Simulation summary

formula	space group	system	method	calculated energy of the lowest unoccupied state relative to the highest occupied state [eV]
trigonal MgCdHgS3	#156	point defect Ga_Hg (site 2 of 2), 1 of 6 replaced	revPBE0	0.000